First-principles data

| crystal | space group | case | method | remark | result |
|---|---|---|---|---|---|
| Rh | Fm-3m | nickel impurity atom on the (111) facet, Ni adsorbed at a threefold hcp site on the terrace, one every 8.0 Å along the step direction, unreconstructed (332) vicinal with 12.3 Å wide terraces and close-packed type-B steps (triangular microfacets) | RPBE on rescaled PBEsol geometries | - | local magnetic moment on Ni 0.8 μ_B |
| HfZrO4 | P-1 | substitutional lanthanum impurity at the zirconium site, atomically ordered alloy | r2SCAN with HSE06 band edges + a polaron self-interaction correction | a charge may not be stable; such peaks were too low in GaN; this method missed its lab check on levels | free-to-bound emission peak (radiative electron capture, initial q = 0) 3.15 eV |
| (101)-oriented α-cristobalite SiO2 with a single-silanol surface concentration of 4.9 × 10¹⁴ cm⁻² | - | surface O atom (bonded to H and Si, and to Ga of the adsorbate; 0.1 Å below the adsorbate-free surface's top heavy atom) beside the adsorbed product of the step O-GaMe2* + H2O → O-GaMe(OH)* + CH4 (earlier: GaMe3 binds at O-H and loses Me as CH4), surface coverage 0.61 nm⁻² | r2SCAN+rVV10 | the product may have lower forms | oxygen–hydrogen bond length 0.97 Å; oxygen–silicon bond length 1.67 Å; r(O_surf–Ga_ads) 2.16 Å |
| NH2CH2CH2NH2 on the mixed aluminum/nickel-terminated NiAl (110) surface | - | - | RPBE//rev-vdW-DF2 | the same calculation in rev-vdW-DF2 missed its lab check | E_ads (negative if bound) -0.57 eV; energy of formation from NH3(g), CH4(g) and H2(g) 2.32 eV |